Simulation summary

1. SrBr₂ (space group Pca2₁, No. 29): DFT (r2SCAN) (remark: without LO-TO splitting) top optical phonon 149 cm⁻¹
2. SmInO3 (space group P63cm): DFT (r2SCAN) bulk modulus 153 GPa
3. ScAlB₄ (space group P6/mmm, No. 191): DFT-PBEsol density 3.52 g/cm³, states at Fermi level 0.19 per eV per atom
4. LiBaAuSb₂ (space group P4/nmm, No. 129): DFT (r2SCAN) energy of formation -0.82 eV per atom
5. K4SeS (space group P4/mmm), gap: HSE06: the Bethe-Salpeter equation (on r²SCAN's bands) binding energy of the lowest singlet exciton by the Bethe-Salpeter equation 0.596 eV, height of the first bright exciton above the lowest singlet 131 meV, separation of the lowest singlet from the first that isn't dark 0.000 meV, total oscillator strength of the first bright exciton 1.06 per nm³, best-polarised oscillator strength of the first bright exciton 3.2 per nm³
6. BaLa₂O₄ (space group Pnma, No. 62): DFT (r2SCAN) density 6.34 g/cm³, energy above competing phases -13 meV/atom, cohesive energy 6.47 eV/atom
7. TlAcTe₂ (space group P6₃/mmc, No. 194): r²SCAN+rVV10 lowest optical vibration at Γ 26 cm⁻¹, top vibration frequency 139 cm⁻¹
8. Na2SrSnS4 (space group Fmm2): DFT (r2SCAN) electronic permittivity 4.66
9. CsCuI₄ (space group Cm, No. 8): r²SCAN+rVV10 width of the clear window above the lowest plasmon 1.00 eV, width of the hyperbolic range of photon energy 3.14 eV, chroma C* 2, lightness L* 65, redness a* -1, yellowness b* 2
10. ZnF2 (space group Pbcn): DFT (r2SCAN) bulk modulus 110 GPa [experiment: ZnF2 (P42/mnm): bulk modulus = 105.2 GPa (adiabatic)]
11. Li2CdI4 (space group I-42m): r²SCAN+rVV10 density 4.21 g/cm³, energy above competing phases 17 meV/atom, cohesive energy 2.55 eV/atom
12. KGeClF₂ (space group P2₁/m, No. 11): hybrid DFT (HSE06) calculated least direct gap 4.54 eV
13. Zn2P2Se6 (space group R-3): r²SCAN+rVV10 holes' distance to the next band at their edge 0.64 eV, electrons' least distance to the next band, among the states near their edge 0.80 eV, holes' least distance to the next band, among the states near their edge 0.39 eV
14. Mg3SiN (space group Pm-3m): r²SCAN+rVV10 net moment 0.11 μB per atom
15. Sc2Zr2MoTc7 (space group Cm): DFT (r2SCAN) density 8.56 g/cm³, energy above competing phases 7 meV/atom, cohesive energy 6.06 eV/atom, states at Fermi level 1.05 per eV per atom
16. BaPbSn₂O₆ (space group R3, No. 146): hybrid DFT (HSE06) calculated least direct gap 4.07 eV, density 6.79 g/cm³, energy above competing phases 55 meV/atom